PET-OMat-S (machine-learned potential) run on orthorhombic YCuAg3Zn2 (#42) finished: speed of sound (shear waves, polycrystal) = 1.596 km s⁻¹, θD from the mean sound velocity = 206.2 K